We ran DFT-r2SCAN on an In atom (neighbours O at 2.05, 2.07, 2.21 and 2.25 Å; H at 1.84 Å; nearest metal In at 3.08 Å; 1.84 Å from the defect) at an O vacancy holding one H (charge +1; as H on metal; the missing O was bonded to 2 In and 1 Zn; nearest metals In at 2.0 Å, In at 2.2 Å, Zn at 2.6 Å, Ga at 3.4 Å and Ga at 3.6 Å) in InGaZnO₄ with an amorphous structure (remark: not checked against measurements; a learned potential made the glass; includes a lasting rearrangement of the glass; without the cell's charged background, about 0.2 eV higher per unit of positive charge; with the core hole its sign may differ) and found that its initial-state In 1s binding energy relative to the average for indium in the defect-free film is 0.64 eV and its In 1s binding energy shift in the initial-state approximation, relative to the same atom without the defect is 0.78 eV. We ran ωB97M-V//ωB97X-D3(BJ) on the gas-phase dissociative ionization e⁻ + InCl2(OCH2CF3) → InCl(OCH2CF3) + Cl⁺ + 2 e⁻ (remark: not checked against measurements) and found that its 0 K thermochemical threshold energy is 16.77 eV. When the reaction Mo(NH2)Cp2* → MoCp2* + NH2* on Mo/N-terminated β-Mo2N(001) is calculated with optB88-vdW//rev-vdW-DF2 (remark: the same calculation in rev-vdW-DF2 missed its lab check), the energy barrier for the surface reaction from the adsorbed initial state is 0.49 eV. We ran HSE06 on r²SCAN geometries on the I1 stacking fault on (0001) in ZnS [P63mc] and found that its electron potential energy discontinuity at the fault, positive if higher on the cation-face side is -0.014 eV. We ran HSE06 on r²SCAN geometries on an In atom (bonded to 6 O; 3.64 Å from the defect) at an O vacancy (charge 0; the missing O was bonded to 4 Zn; nearest metals Zn at 1.5 Å, Zn at 1.9 Å, Zn at 2.2 Å, Zn at 2.3 Å and Zn at 3.3 Å) in non-crystalline In-Zn oxide of metal composition In:Zn = 1:3 (remark: such values missed their lab check, which had only other elements; a learned potential made the glass; includes a lasting rearrangement of the glass) and found that its ¹¹⁵In NQCC (C_Q) is -134 MHz. When an In atom (bonded to 6 O; 3.94 Å from the defect) at interstitial H (charge -1; as H on metal; nearest metals Zn at 1.6 Å, Zn at 1.9 Å, Zn at 2.8 Å, Zn at 3.0 Å and In at 3.1 Å) in amorphous In-Ga-Zn oxide (In:Ga:Zn = 2:1:3) is calculated with LAK on r²SCAN geometries (remark: such values missed their lab check, which had only other elements; a learned potential made the glass; the structure isn't a minimum in HSE06; usually not the lowest form at this charge), the ¹¹⁵In NQCC (C_Q) is 195 MHz. When AlMe3 adsorbed on bare α-quartz SiO2(0001), closed by siloxane bridges (molecularly adsorbed at 0.70 per nm²) is calculated with r²SCAN+rVV10 (remark: not checked against measurements), the adsorption energy referenced to half a gas-phase Al2Me6 dimer is -0.01 eV. We ran ωB97M-V//ωB97X-D3(BJ) on the gas-phase dissociation CClBrI⁺ → CClBr + I⁺ (remark: not checked against measurements) and found that its ΔE of dissociation at 0 K is 4.17 eV. We ran CCSD(T)//ωB97X-D3(BJ) on the gas-phase dissociative ionization e⁻ + SOI2 → SOI + I⁺ + 2 e⁻ (remark: not checked against measurements) and found that its 0 K thermochemical threshold energy is 11.26 eV. When an O atom (neighbours Zn at 1.95 Å (which has 4 O), In at 2.09 Å (6 O), In at 2.16 Å (6 O), In at 2.26 Å (6 O)) in amorphous phase of In-Ga-Zn-O with 2:1:2 cation stoichiometry (pristine structure from quench run 2, 1 eV line broadening, absolute energy scale set by the measured peak of ZnO) is calculated with LAK with a full core hole on r²SCAN geometries (remark: such values missed their lab check; a learned potential made the glass), the leading-edge position of the O K-edge XAS at σ_abs = 0.25 Mb is 531.95 eV, the E_centroid (O K-edge XAS, 528–548 eV) is 538.44 eV, the O K-edge NEXAFS peak position (1st of 2) is 533.5 eV and the O K-edge absorption peak energy (2nd of 2 peaks) is 539.9 eV. We ran DD-r²SCAN on a B substitutional on C in 4H-SiC [#186] (quasi-cubic C site, spin moment 2 μB in charge state +1 and 1 μB in charge state 0) (remark: such values missed their lab check) and found that its relaxation energy in charge state +1, from the equilibrium geometry of charge state 0 is 0.29 eV, its Huang-Rhys parameter for charge state +1, from the relaxed geometry of charge state 0 is 4.3, its effective mode energy in charge state +1, one-dimensional +1/0 configuration coordinate is 54 meV, its relaxation energy in charge state 0, from the equilibrium geometry of charge state +1 is 0.38 eV, its Huang-Rhys parameter for charge state 0, from the relaxed geometry of charge state +1 is 5.2 and its effective mode energy in charge state 0, one-dimensional +1/0 configuration coordinate is 65 meV. We ran r²SCAN+rVV10 on a (110) superlattice of perovskite SrTiO3 and LaScO3 (1 and 1 cation planes in turn, stress-free, space group P21, pseudocubic axes a ≤ b) (remark: not checked against measurements; omits the quantum motion that keeps real SrTiO3 non-polar) and found that its mean Ti polar displacement along the a axis is 0.000 angstrom, its avg. Ti polar shift ∥ b is 0.000 angstrom and its average polar shift of Ti in the c direction is 0.118 angstrom. When the fcc Rh(111)/hcp Re(0001) (4 atomic layers)/fcc Rh(111) stack (bottom to top, strain up to 1.7%, close-packed rows parallel, leads aligned) is calculated with DFT-PBEsol (remark: the same calculation in r2SCAN missed its lab check; an idealized interface; a lower structure may exist), the work of adhesion between the Re and the upper Rh is 6.04 J/m^2. We ran r²SCAN with a full core hole on an O atom (neighbours Ga at 1.82 Å (which has 4 O), Ga at 1.98 Å (5 O), Ga at 2.00 Å (5 O)) in Ga₂O₃ with an amorphous structure (pristine structure from quench run 4, 1 eV line broadening, absolute energy scale set by the measured peak of ZnO) (remark: such values missed their lab check; a learned potential made the glass) and found that its leading-edge position of the O K-edge XAS at σ_abs = 0.25 Mb is 532.26 eV, its E_centroid (O K-edge XAS, 528–548 eV) is 539.03 eV, its O K-edge NEXAFS peak position (1st of 4) is 533.7 eV, its O K-edge absorption peak energy (2nd of 4 peaks) is 537.0 eV, its O K-edge photoabsorption peak location (no. 3 of 4) is 540.9 eV and its E_peak (O K-edge XAS, peak 4 of 4) is 546.4 eV. We ran ωB97M-V/SMD//B3LYP-D4 with no outer waters on the aqueous species Cr(C₂H₈N₂)(H₂O)₄³⁺ (octahedral, quartet, ligand bound by 2 amine N; ligand, in any protonation state: ethylenediamine) and found that its Wiberg index of the chromium–amine nitrogen bond is 0.44, its Cr–O_w Wiberg bond index (min) is 0.31 and its highest Wiberg bond index (WBI) between Cr and a coordinated water molecule is 0.35. We ran DFT-r2SCAN on wurtzite ZnO with 25% Li and 25% Ga on the cation sublattice (fully relaxed Zn₂₄Li₁₂Ga₁₂O₄₈ supercell, one special quasi-random structure) (remark: not checked against measurements) and found that its lattice parameter a is 3.198 angstrom and its unit-cell parameter c is 5.117 angstrom. We ran TASK on an As vacancy near the Al₂O₃/cation-terminated In₀.₅Ga₀.₅As(001) interface (7.9 Å deep in In₀.₅Ga₀.₅As from its bottom cation-terminated (001) interface with Al₂O₃ (interface 2), site with 2 Ga and 2 In nearest neighbors) (remark: one site in one model; the same calculation in HSE06 missed its lab check) and found that its effective correlation energy U_eff at charge state +2 is -0.52 eV, its effective correlation energy U_eff at charge state +1 is 1.57 eV and its effective correlation energy U_eff at charge state 0 is -0.03 eV. We ran PBEsol ΔSCF on r²SCAN+rVV10 geometries on a surface Mo atom (bonded to O and 10 Mo, and to F of the adsorbate; 1.1 Å below the adsorbate-free surface's top heavy atom; one of 2 alike) beside adsorbed atomic F on Mo(110), with half a layer of O in threefold hollows (2×1) (coverage 0.89 per nm²) (remark: its lab check passed, but had no case like this) and found that its binding energy E_b of the molybdenum 3d5/2 level with respect to the Fermi energy after calibration to one experimental line is 228.09 eV and its E_B(Mo 3d5/2) − E_B(substrate Mo 3d5/2) is 0.20 eV. We ran DD-PBE0 on r²SCAN geometries on one Bi interstitial in FSG (SiOF) with 7% F (ensemble mean over amorphous models, lowest-energy site in each) (remark: not checked against measurements; the glass is a bond-switching model) and found that its (+3/+2) thermodynamic transition level above the valence band edge is 2.56 eV, its (+2/+1) thermodynamic transition level above the valence band edge is 4.13 eV, its (+1/0) thermodynamic transition level above the valence band edge is 5.90 eV and its acceptor ionization energy (0/-1) is 8.92 eV. We ran PBE0-D3(BJ)//ωB97X-D3(BJ) on the SnO⁺ + I + 2e⁻ channel in electron ionization of gaseous SnOI (remark: not checked against measurements) and found that its 0 K thermochemical threshold energy is 10.43 eV. When the surface reaction Hacac(ads) → acac(ads) + H(ads) on Co(0001) (Hacac: acetylacetone (enol), acac: acetylacetonate) is calculated with r²SCAN+rVV10//rev-vdW-DF2 (remark: not checked against measurements), the energy change of the surface reaction, each species adsorbed on its own is -0.98 eV. We ran DFT-r2SCAN on Si on Zr's site next to interstitial H in monoclinic ZrO2 [P21/c] (charge -1, C1 symmetry, local vibrational mode: the 6th highest of 6, mainly a stretch of O-Si) (remark: its lab check passed, but had no case like this; may lie within the host's longitudinal optical band) and found that its Δω_harm (²⁸Si→³⁰Si at defect Si) is -8.6 cm-1 and its ¹⁶O → ¹⁸O isotope shift of the harmonic frequency for an O atom 1.66 Å from the defect Si atom is -26.2 cm-1. When the gas-phase reaction Zr(CH3O)(MeCp)2(CH3) → Zr(HCHO)(MeCp)2 + CH4 is calculated with PBE0-D3(BJ), the transition-state imaginary frequency, given as a positive number is 1178 cm-1, the r(C···H) of the scissile bond in the transition structure is 1.585 angstrom, the r(Zr···C) of the scissile bond in the transition structure is 2.506 angstrom and the d(C–H) at the transition state for the incipient bond is 1.394 angstrom. When perovskite-phase BaSnO₃ ((001) film at +1% biaxial strain, space group Fmmm) is calculated with DFT-PBEsol (remark: not checked against measurements; its symmetry isn't settled), the energy of the strained cell relative to the stress-free cell is 11.8 meV per formula unit and the in-plane stress (σ_xx + σ_yy)/2 (tensile positive) is 2.7 GPa. When a substrate-free ultrathin film of anatase-type TiO₂ (parent space group I41/amd, (001) orientation, 8 cation layers) (no adsorbates) is calculated with r²SCAN+rVV10 (remark: the same calculation in HSE06 missed its lab check; the k-mesh can miss a band edge), the ionisation energy from the bulk band edge (mean of both faces) is 7.24 eV. We ran optB88-vdW//r²SCAN+rVV10 on the reaction O-H* + Hf(NMe2)4 → O-Hf(NMe2)3* + HNMe2 (Hf(NMe2)4 = tetrakis(dimethylamido)hafnium) at a full inhibitor layer of aniline (bound by aniline + OH* → C6H6N* + H2O; 4.2 per nm²) on OH-covered Cu₂O(100) (5.6 bridging OH per nm²), a model for native Cu oxide (A = 1.43 nm² per cell) (remark: not checked against measurements; from a constrained structure, not a true saddle) and found that its TS energy relative to separated reactants is 3.83 eV and its activation barrier from the adsorbed state is 4.75 eV. We ran r²SCAN+rVV10 on NiCp2 adsorbed on fluorinated α-Al2O3(0001), with 15.3 bridging F per nm² (coverage 0.73 per nm², intact) and found that its sum of the net atomic Bader charges over the adsorbate is 0.02 e, its change in vacuum level on adsorption is 0.00 eV and its modulus of the adsorbate's Hirshfeld-projected spin magnetic moment is 1.96 Bohr magnetons. When antipolar orthorhombic (Pbca) ZrO2 with Y on 6.25% of the cation sites and compensating vacancies on 1.56% of the O sites, with the dopants filling adjacent cation planes in turn, normal to the polar phase's b axis (σ = 0, Zr₃₀Y₂O₆₃ supercell) is calculated with r²SCAN+rVV10, the volume per cation site is 34.01 Å³. When a 5-layer stack of WS2 in AbA BaB CbC BaB AbA stacking (registry given bottom first, anions in caps) is calculated with optB86b-vdW (remark: not checked against measurements), the average electrostatic potential at the atoms of layer 2 relative to those of layer 1 (layers numbered from the bottom) is 7.9 mV, the average electrostatic potential at the atoms of layer 3 relative to those of layer 2 (layers numbered from the bottom) is 57.4 mV, the average electrostatic potential at the atoms of layer 4 relative to those of layer 3 (layers numbered from the bottom) is -57.4 mV and the average electrostatic potential at the atoms of layer 5 relative to those of layer 4 (layers numbered from the bottom) is -7.9 mV. We ran DFT-r2SCAN on an O atom (bonded to 4 In at 2.14 to 2.28 Å) in amorphous phase of In-Ga-Zn-O with 10:1:1 cation stoichiometry (undefected host, quenched structure no. 4) (remark: such values missed their lab check; a learned potential made the glass) and found that its ¹⁷O quadrupole coupling C_Q (eQV_zz/h) is -2.30 MHz and its EFG tensor asymmetry is 0.39. When the reaction Ru(hfac)2(CO)* → Ru(hfac)(CO)* + hfac* on Ru(0001) (hfac: hexafluoroacetylacetonate) is calculated with r²SCAN+rVV10//rev-vdW-DF2 (remark: the same calculation in rev-vdW-DF2 missed its lab check; the saddle has no imaginary mode on a rigid slab), the energy barrier for the surface reaction from the adsorbed initial state is 1.12 eV. We ran r²SCAN+rVV10 on Cu_3 cluster on the clean GaN(10-10) surface (most stable horizontal arrangement) and found that its shortest Cu-Cu bond length in the cluster is 2.33 angstrom, its shortest adsorbate–N(surface) distance is 1.92 angstrom, its cluster charge by Bader (QTAIM) partitioning is 0.42 e, its cluster net spin magnetic moment from Hirshfeld analysis is 0.4 Bohr magnetons and its adhesion energy of the cluster to the support, without cluster relaxation energy (positive = attractive) is 5.38 eV.